compound  symmetry  case  method  average displacement of first-nearest-neighbor atoms away from the defect site [Å]  maximum host-atom displacement [Å]
calcite CaCO3  R-3c  neutral C vacancy, 40-atom cell  r²SCAN  -0.466  1.142